formula, space group, case, theory, a_iso(¹⁴N) [MHz], ¹⁴N anisotropic hyperfine constant b (A∥ = a + 2b) [MHz], ¹⁴N nuclear quadrupole coupling constant [MHz], Voronoi atomic spin population ρ [electrons]
boron nitride, No. 216, "(Si_B–Vac_B) defect complex, charge -1, spin 1/2, about Cs symmetry, nucleus: N with 2 B at 1.47 Å and 1 Si at 1.62 Å, 2.64 Å from the atom with the most spin", PBEsol on HSE06 geometries, 1.81, 1.40, -2.43, 0.025
2H-aluminium nitride, -, "K_Al center, charge -1, spin 1/2, about Cs symmetry, nucleus: N with 4 Al at 1.86 to 1.90 Å, 2.73 Å from the atom with the most spin, mean of 2 alike", PBEsol on HSE06 geometries, 2.81, 2.86, -0.21, 0.051